Crystal	Case	Theory	Remark	Result
P-doped Ge (Fd-3m, 3.4×10²⁰ cm⁻³, 0.781 at.% substitutional P)	periodic charge-neutral doping, pristine r2SCAN lattice constants, SOC not included, using the L-valley conduction band edge	LAK on r²SCAN geometries	not checked against measurements	energy of the conduction valley at Γ relative to the band edge (undoped host) 0.032 eV; change on doping in the energy of the conduction valley at Γ relative to the band edge -0.026 eV; energy of the conduction valley at 0.81 of the way from Γ to X relative to the band edge (undoped host) 0.300 eV; change on doping in the energy of the conduction valley at 0.81 of the way from Γ to X relative to the band edge 0.006 eV
Ge (Fd-3m) with N on 3.12% of the Ge sites (1.4×10²¹ cm⁻³)	periodic array of neutral dopants, at the undoped r2SCAN lattice, no spin-orbit coupling, conduction band edge taken at L	TASK on r²SCAN geometries	not checked against measurements	energy of the conduction valley at Γ relative to the band edge (undoped host) -0.077 eV; energy of the conduction valley at 0.81 of the way from Γ to X relative to the band edge (undoped host) 0.439 eV